Q: What does DFT (LDA) give for the neutral magnesium self-interstitial (Mg_i) in monoclinic MgZn3SeTe3 (space group Cm) (32-atom cell)?
A: The calculated largest E_g near the Fermi energy is 0.411 eV and the calculated E_gap (HOMO-LUMO) is 0.411 eV.

Task: estimate the DFT-r2SCAN result for orthorhombic V4NiRh3 (space group Amm2).
Answer: density 9.071 g/cm^3, ⟨d_NN⟩ 2.469 Å, avg. distance from Rh to its 13 NNs 2.698 Å and avg. distance from Ni to its 13 NNs 2.688 Å

Task: estimate the DFT-r2SCAN result for tetragonal Sc4RuIr3 (space group I4/mmm).
Answer: lattice parameter a 4.532 Å and c 12.81 Å

Task: estimate the DFT-PBEsol result for the (110) surface of Cd2SeTe (space group Pmn21) (8.0 Å film).
Answer: γ_surf 0.53 J m⁻²

Task: estimate the rVV10 result for a two-dimensional crystal of monoclinic InTaOBr4 (space group C2) (4 layers).
Answer: hole effective mass (harmonic mean over directions) 0.395 m₀

Task: estimate the r2SCAN+rVV10 result for a substitutional nickel impurity at the gold site (Ni_Au) (6-fold site) in orthorhombic Au7ZnIn2Sb2 (space group Fmmm) (1 in 14).
Answer: near-Fermi-level density of states (DOS, window half-width ≈ 0.4 eV) 0.343 states/eV per atom

Q: What does DFT-r2SCAN give for a substitutional phosphorus impurity at the selenium site (P_Se) (next to 1 Sb and 2 Y) in monoclinic K2YSbSe4 (space group P2/m) (1 in 16) (remark: doubtful: the cells may differ in a second way, such as a distortion that only some of them made, so their differences needn't come from the stated change)?
A: The substitution energy E_sub is 2.46 eV.

Task: estimate the r2SCAN+rVV10 result for a substitutional oxygen impurity at the nitrogen site (O_N) (site 6 of 7) in tetragonal HfTi3Cr3N7 (space group I4mm) (7.14% O) (remark: not the ground state).
Answer: near-Fermi-level density of states (DOS, window half-width ≈ 0.4 eV) 0.354 states/eV per atom, spin polarization around the Fermi energy 10.61 %, total magnetic moment per cell 16.7 μ_B and largest on-site spin moment 2.706 μ_B

Task: estimate the DFT-r2SCAN result for a (311) slab of L12 FePd3 (3.5 Å film).
Answer: net spin moment 1.14 Bohr magnetons per atom

Task: estimate the DFT-PBEsol result for a substitutional tin impurity at the antimony site (Sn_Sb) (site 4 of 4) in triclinic Ga2AlPSb2 (space group P1) (1 in 12).
Answer: lattice parameter a 4.164 Å, unit cell dimension b 8.315 Å, c 9.359 Å, mean distance between the dopant and its 4 nearest neighbours 2.587 Å and ΔV_atom/V_atom 0.000 %

Q: What does HISS+SOC give for a (001) surface slab of ScNbGe (about 7 Å thick (on the ordered crystal's own axes), with La for the outermost Sc)?
A: The calculated energy gap is 0.00 eV.

Task: estimate the DFT-PBEsol result for rhombohedral In6GaN7 (space group R-3).
Answer: ΔE_f 0.15 eV per atom

Q: What does rVV10 give for a substitutional antimony impurity at the selenium site (Sb_Se) in monoclinic Ta3ReS6Se2 (space group Cm) (1 in 4)?
A: The substitution energy E_sub is 1.78 eV.

Q: What does DFT-HSE06 give for a substitutional lead impurity at the antimony site (Pb_Sb) in half-Heusler ZrRuSb (1 in 8)?
A: The substitution energy E_sub is 1.66 eV.

Task: estimate the BLYP result for Ga substituting for Sn in Pt2SnSi2 (space group P63/mmc) (1 in 8) (remark: doubtful: it includes the strain energy of another functional's geometry).
Answer: substitution energy E_sub -0.49 eV

Task: estimate the mBEEF result for CoPtO4 (space group I41md).
Answer: near-Fermi-level density of states (DOS, window half-width ≈ 0.4 eV) 0.456 states/eV per atom, spin polarization around the Fermi energy -36.18 % and largest on-site spin moment 0.240 μ_B

Q: What does DFT-PBEsol give for a (311) slab of cubic Mn3Ge (space group Pm-3m) (5.4 Å film) (remark: doubtful)?
A: The net spin moment is 0.94 Bohr magnetons per atom.

Q: What does DFT-PBEsol give for a (010) film of Au2Zn2Al (about 14 Å thick (on the ordered crystal's own axes), with Ni for the outermost Au) (remark: doubtful: the cells may differ in a second way, such as a distortion that only some of them made, so their differences needn't come from the stated change)?
A: The ⟨d_NN⟩ is 2.524 Å, the separation of the outermost nuclei along the surface normal is 11.56 Å and the distance from a substituted site to the nearest host atom in the film is 2.382 Å.

Q: What does DFT-PBEsol give for BaCa4TeSe4 (space group C2/m)?
A: The atomic volume is 28.3 A^3/atom.

Task: estimate the DFT-PBEsol result for Mg3Te2Se (space group Immm).
Answer: atomic volume 23.9 A^3/atom

Q: What does DFT (LDA) give for a (11-20) slab of rhombohedral SrCaPtAl (space group R3m) (12.9 Å film)?
A: The work function Φ is 3.28 eV.

Q: What does DFT (LDA) give for monoclinic CoMnS3 (space group P21/m)?
A: The near-Fermi-level density of states (DOS, window half-width ≈ 0.2 eV) is 0.461 states/eV per atom, the spin polarization around the Fermi energy is -22.32 % and the largest on-site spin moment is 2.520 μ_B.

Q: What does TASK give for a substitutional zirconium impurity at the niobium site (Zr_Nb) (site 2 of 4) in orthorhombic TiTaNb6 (space group Amm2) (1 in 24)?
A: The near-Fermi-level density of states (DOS, window half-width ≈ 0.4 eV) is 1.296 states/eV per atom.

Q: What does DFT (LDA) give for tetragonal Ti3GaN (space group P4/mbm)?
A: The near-Fermi-level density of states (DOS, window half-width ≈ 0.2 eV) is 0.770 states/eV per atom.

Task: estimate the DFT-HSE06 result for a neutral missing nitrogen atom (v_N) in orthorhombic CaMn2NAs (space group Cmcm) (30-atom cell, from the pure elements) (remark: doubtful: it includes the strain energy of another functional's geometry).
Answer: formation enthalpy 2.57 eV

Task: estimate the MACE-MPA-0 (machine-learned potential) result for In5As2Sb3 (space group R-3m).
Answer: elastic constant C44 30.91 GPa, Poisson's ratio (Voigt–Reuss–Hill average) 0.332, polycrystalline longitudinal sound velocity 3.320 km/s, polycrystalline transverse sound velocity 1.667 km/s and θ_D from elastic constants 186.6 K

Q: What does DFT-r2SCAN give for Cu2ZnGeS2Se2 (space group P1)?
A: The atomic volume is 20.1 A^3/atom.

Task: estimate the DFT-r2SCAN result for a substitutional chlorine impurity at the oxygen site (Cl_O) (3-fold site) in monoclinic Na2CoSnO4 (space group P2/m) (1 in 16).
Answer: total magnetic moment per cell 11.06 μ_B and largest on-site spin moment 2.574 μ_B

Task: estimate the DFT-HSE06 result for a (110) slab of tetragonal CaMg2Y3 (space group P4/mmm) (5.3 Å film).
Answer: near-Fermi-level density of states (DOS, window half-width ≈ 0.2 eV) 0.799 states/eV per atom

Q: What does DFT-PBEsol give for Pd6Cu2Ge (space group P-62m)?
A: The lowest optical phonon frequency at Γ (imaginary shown as negative) is 69.24 cm⁻¹.

Q: What does vdW-DF2 give for monoclinic TaSn3Te4S2Se2 (space group Pm)?
A: The near-Fermi-level density of states (DOS, window half-width ≈ 0.4 eV) is 0.347 states/eV per atom.

Task: estimate the DFT (LDA) result for B2 MnPd (space group Pm-3m).
Answer: near-Fermi-level density of states (DOS, window half-width ≈ 0.4 eV) 0.741 states/eV per atom and largest on-site spin moment 3.715 μ_B
In experiments on MnPd (P4/mmm), the ordered moment is 4.4 μB (for Mn, neutron diffraction).